DFT results

## gas-phase oxidative addition of H2O to Rh(Me-amd)(CO)2 to give RhH(Me-amd)(OH)(CO)2, Me-amd: N,N'-dimethylacetamidinate
ωB97M-V//ωB97X-D3(BJ) results
Eckart tunnelling correction κ for the highest-energy TS at 100 °C: 3.1
Eckart tunnelling correction κ for the highest-energy TS at 200 °C: 1.9
Eckart tunnelling correction κ for the highest-energy TS at 300 °C: 1.5
Eckart tunnelling correction κ for the highest-energy TS at 400 °C: 1.4